DFT results

GaCsTe2 (space group C2/c) was studied in r2SCAN+rVV10, where its net spin moment equals 0.0 μ_B/atom.
Within r2SCAN+D4, Zr2CBr2 MXene is found to have a net spin moment of 0.0 μ_B/atom.
SiC2N4 (space group Pn-3m) was studied in rev-vdW-DF2, where its net spin moment equals 0.0 μ_B/atom.
CrO2 (space group Pnma) was studied in r²SCAN, where its net spin moment equals 0.7 μ_B/atom. Experimentally, CrO2 (P42/mnm) has a saturation moment per atom of 0.69 μB (low-temperature saturation value).